DFT results

HSE06//r2SCAN+rVV10 gives initially bare GaAs(110), after adsorbing 22.2 F per nm² (1.35 nm² cell) (remark: a rebuilt layer, which a real surface needn't reach; r2SCAN+rVV10 missed its lab check on level shifts) a ΔV_vac relative to the unmodified surface, referenced to the bulk-like potential in the slab interior of 2.56 eV.
TASK on r2SCAN+rVV10 geometries gives a short-circuited Ir(110)/HfO2(001)/Ir(110) capacitor with a monoclinic (P21/c) film (8 cation planes thick, clamped to the polar phase's lattice, twofold axis a along the polar phase's long axis, fcc Ir strained to fit the film, abrupt single-domain model) (remark: not checked against measurements) a magnitude of E_⊥ in the film of 0.0 MV/cm.